Q: What does r²SCAN give for tetragonal CeIrGe3 [I4mm]?
A: The sizes of spin moments (with spin-orbit coupling, Ce) is 0.95 μB.

Task: estimate the r2SCAN+rVV10 result for BaAgAsTe3 [P21/m].
Answer: energy above hull 66 meV/atom, cohesive energy 3.35 eV/atom, density 6.37 g/cm³ and formation energy with spin-orbit coupling -0.681 eV/atom

Task: estimate the r²SCAN result for Sr2ZnIn [P4/mmm].
Answer: field gradient Vzz (Sr) -3.03 ×10²¹ V/m², field gradient's asymmetry (Sr) 0.42, quadrupole coupling size (Sr) 22.4 MHz, highest NQR line (Sr) 3.68 MHz, field gradient Vzz (Zn) -1.09 ×10²¹ V/m² and field gradient's asymmetry (Zn) 0.00

Task: estimate the r2SCAN + SOC result for monoclinic CsCeReN4 [P21/m].
Answer: valence spin splitting 0.00 meV, valence spin splitting coefficient α 0.00 eV Å, conduction spin splitting 0.00 meV and conduction spin splitting coefficient α 0.00 eV Å

Q: What does r²SCAN give for triclinic Pb3Yb4O12 [P-1]?
A: The mean Bader basin volume (Pb) is 14.3 Å³, the mean Bader basin volume (Yb) is 12.3 Å³ and the mean Bader basin volume (O) is 13.7 Å³.

Task: estimate the r²SCAN result for orthorhombic La3Rh2Sn7 [Cmmm].
Answer: mean Bader charge (La) 1.45 e, mean Bader charge (Rh) -1.10 e and mean Bader charge (Sn) -0.31 e

Q: What does r2SCAN+rVV10 give for orthorhombic C9H14Cl3HgN [Ama2]?
A: The distance to the next valence band is 0.12 eV.

Task: estimate the r2SCAN+U result for monoclinic Sr2Cu(SeO3)2Cl2 [P21/c].
Answer: quadrupole coupling size (Cu) 98.4 MHz, highest NQR line (Cu) 49.2 MHz, field gradient Vzz (Se) -35.5 ×10²¹ V/m², field gradient's asymmetry (Se) 0.16, field gradient Vzz (Cl) -4.41 ×10²¹ V/m² and field gradient's asymmetry (Cl) 0.78

Task: estimate the r2SCAN shifted to the HSE06 gap result for monoclinic CsTi3O(PO4)(P2O7)2 [Cm].
Answer: refractive index at 589 nm (along c) 1.76, refractive index at 589 nm (perpendicular to the bc plane) 1.79 and refractive index at 589 nm (along b) 1.81

Q: What does r2SCAN+rVV10 give for trigonal Sr2LaTe3 [P-3m1]?
A: The band centre from the Fermi level (filled shells, Te 5p) is -3.64 eV.

Task: estimate the r2SCAN+rVV10 shifted to the HSE06 gap result for orthorhombic InSiAs [Imm2].
Answer: calculated onset above band gap 0.35 eV, onset of direct absorption at 10 per μm 2.19 eV, direct absorption at 589 nm 7.6 per μm and efficiency of an ideal solar cell 0.5 μm thick by direct absorption 24.3 %

Q: What does HSE give for tetragonal Cs10Te4Se [I4/m]?
A: The calculated band gap is 2.6 eV.

Q: What does r²SCAN give for orthorhombic CuPuZrS4 [Imma]?
A: The sizes of spin moments (with spin-orbit coupling, Pu) is 4.38 μB and the net spin moment (with spin-orbit coupling) is 4.81 μB per formula unit.

Task: estimate the r²SCAN result for Y3Ga3Ge [Imm2].
Answer: magnetisation 0.046 T and spin polarisation at Fermi level 6 %

Task: estimate the r2SCAN+rVV10 result for SrSn2As2 [R-3m].
Answer: mean Bader charge (Sr) 1.41 e, mean Bader charge (Sn) 0.53 e and mean Bader charge (As) -1.23 e

Task: estimate the r²SCAN result for Pd6GeSi2 [P-62m].
Answer: bulk modulus 180 GPa